Computed values

| crystal | system | functional | remark | result |
|---|---|---|---|---|
| a-InGaZnO₄ (cooling rate 270 K/ps) | O atom (bonded to 2 In and 1 Ga; 3.04 Å from the defect) at interstitial H (charge +1; as a hydroxyl; nearest metals In at 2.6 Å, In at 2.7 Å, In at 2.8 Å, Ga at 2.8 Å and Zn at 2.9 Å) | DFT-r2SCAN | such values missed their lab check; a learned potential made the glass; includes a lasting rearrangement of the glass | quadrupole coupling C_Q of ¹⁷O 5.01 MHz; field-gradient asymmetry η 0.73 |
| a-In–Ga–Zn–O with cation ratio In:Ga:Zn = 1:2:1 | O atom (bonded to 2 In and 1 Ga; 3.45 Å from the defect) at an O vacancy (charge +2; the missing O was bonded to 3 In; nearest metals In at 2.3 Å, In at 2.5 Å, In at 2.7 Å, Ga at 3.3 Å and Ga at 3.9 Å) | DFT-r2SCAN | such values missed their lab check; a learned potential made the glass | quadrupole coupling C_Q of ¹⁷O 5.62 MHz; field-gradient asymmetry η 0.20 |
| amorphous In-Ga-Zn oxide (In:Ga:Zn = 1:3:2) | O atom (bonded to 1 Ga and 2 Zn; 2.91 Å from the defect) at an O vacancy (charge +2; the missing O was bonded to 1 In and 3 Ga; nearest metals Ga at 2.2 Å, In at 2.3 Å, Ga at 2.5 Å, Ga at 2.6 Å and Ga at 3.0 Å) | LAK on r2SCAN geometries | such values missed their lab check; a learned potential made the glass; the sign means little, as η is near 1 | quadrupole coupling C_Q of ¹⁷O 3.93 MHz |
| amorphous In-Ga-Zn oxide (In:Ga:Zn = 5:1:6) | O atom (bonded to 2 In and 2 Zn; 3.33 Å from the defect) at interstitial H (charge -1; as H on metal; nearest metals Zn at 1.7 Å, Zn at 1.8 Å, In at 2.6 Å, In at 2.9 Å and Ga at 3.0 Å) | HSE06 on r2SCAN geometries | such values missed their lab check; a learned potential made the glass; usually not the lowest form at this charge | quadrupole coupling C_Q of ¹⁷O 3.21 MHz |
| a-In–Ga–Zn–O with cation ratio In:Ga:Zn = 2:2:1 | O atom (bonded to 3 In at 2.02 to 2.15 Å), quenched sample no. 8, free of defects | LAK on r2SCAN geometries | such values missed their lab check; a learned potential made the glass | quadrupole coupling C_Q of ¹⁷O 6.65 MHz |
| a-In–Ga–Zn–O with cation ratio In:Ga:Zn = 10:1:1 | O atom (bonded to 4 In; to 3 In without the defect; 3.87 Å from the defect) at an O vacancy (charge +2; the missing O was bonded to 2 In and 1 Zn; nearest metals In at 2.1 Å, Zn at 2.2 Å, In at 2.6 Å, In at 3.3 Å and In at 3.4 Å) | LAK on r2SCAN geometries | such values missed their lab check; a learned potential made the glass | quadrupole coupling C_Q of ¹⁷O 3.51 MHz |
| indium zinc oxide (amorphous, 1 In per 1 Zn) | O atom (bonded to 4 In at 2.15 to 2.27 Å), quenched sample no. 2, free of defects | LAK on r2SCAN geometries | such values missed their lab check; a learned potential made the glass | quadrupole coupling C_Q of ¹⁷O 2.86 MHz |
| a-In–Ga–Zn–O with cation ratio In:Ga:Zn = 2:1:1 | O atom (bonded to 1 Ga and 2 Zn; 3.26 Å from the defect) at interstitial H (charge +1; as a hydroxyl; nearest metals Zn at 2.5 Å, In at 2.7 Å, In at 2.8 Å, In at 3.2 Å and In at 3.2 Å) | DFT-r2SCAN | such values missed their lab check; a learned potential made the glass | quadrupole coupling C_Q of ¹⁷O 5.30 MHz; field-gradient asymmetry η 0.43 |